DFT results

wurtzite AlN (space group P63mc)
functional: r²SCAN
elastic constant C44: 123.1 GPa
Poisson's ratio (Hill average): 0.239
longitudinal speed of sound in a polycrystal: 10.88 km/s
transverse speed of sound in a polycrystal: 6.371 km/s
elastic Debye temperature: 963.4 K
expt.: C44 = 118 GPa, Poisson's ratio = 0.24 (ceramic, 298 K, hot-pressed), longitudinal speed of sound = 10400 m/s, or 10.4 km/s (single crystal, thickness extensional mode), transverse speed of sound = 6360 m/s, Debye temperature = 1150 K (298 K)

CdZn5S5O (space group P3m1)
functional: DFT-LDA
elastic constant C44: 24.89 GPa
Poisson's ratio (Hill average): 0.386
longitudinal speed of sound in a polycrystal: 4.930 km/s
transverse speed of sound in a polycrystal: 2.125 km/s
elastic Debye temperature: 272.3 K

PtCo3GeSi3 (space group R3)
functional: MACE-MPA-0 (machine-learned potential)
elastic constant C44: 66.11 GPa

tungsten dinitride (WN2) (space group P-6m2)
functional: GGA-PBEsol
elastic constant C44: 234.4 GPa
Poisson's ratio (Hill average): 0.238
longitudinal speed of sound in a polycrystal: 7.490 km/s
transverse speed of sound in a polycrystal: 4.393 km/s
elastic Debye temperature: 686.7 K

CoNi4Al5 (space group P4/m)
functional: EAM (force field)
elastic constant C44: 118.1 GPa

Sr2Cs5Sb3 (space group I4/mmm)
functional: PET-OMat-S+D3(BJ) (machine-learned potential)
elastic constant C44: 7.91 GPa
Poisson's ratio (Hill average): 0.272
longitudinal speed of sound in a polycrystal: 2.553 km/s
transverse speed of sound in a polycrystal: 1.428 km/s
elastic Debye temperature: 130.4 K

NbTaC (space group P3m1)
functional: PET-OMat-S (machine-learned potential)
elastic constant C44: 77.25 GPa
Poisson's ratio (Hill average): 0.301

wurtzite AlP (space group P63mc)
functional: GFN1-xTB (tight binding)
elastic constant C44: 30.09 GPa

ZnHgSeTe (space group P3m1)
functional: GGA-PBEsol
elastic constant C44: 15.15 GPa
Poisson's ratio (Hill average): 0.344
longitudinal speed of sound in a polycrystal: 3.173 km/s
transverse speed of sound in a polycrystal: 1.545 km/s
elastic Debye temperature: 169.7 K

AlGaPSb (space group P3m1)
functional: PET-OMat-S (machine-learned potential)
elastic constant C44: 24.31 GPa
Poisson's ratio (Hill average): 0.284
Vickers hardness (empirical estimate): 4.375 GPa
longitudinal speed of sound in a polycrystal: 4.864 km/s
transverse speed of sound in a polycrystal: 2.671 km/s
elastic Debye temperature: 301.2 K

YNi3Rh2 (space group P6/mmm)
functional: SevenNet-l3i5 (machine-learned potential)
elastic constant C44: 64.32 GPa
highest zone-centre vibration of the computed cell: 289.4 cm⁻¹
Poisson's ratio (Hill average): 0.334
longitudinal speed of sound in a polycrystal: 5.282 km/s
transverse speed of sound in a polycrystal: 2.640 km/s
elastic Debye temperature: 354.7 K

GaAl2InO6 (space group R3)
functional: MACE-MPA-0 (machine-learned potential)
elastic constant C44: 89.43 GPa
highest zone-centre vibration of the computed cell: 671.5 cm⁻¹
energy of mixing from InGa3O6 and InAl3O6 in the R3 structure: 0.557 meV/atom
Poisson's ratio (Hill average): 0.281
longitudinal speed of sound in a polycrystal: 7.618 km/s
transverse speed of sound in a polycrystal: 4.203 km/s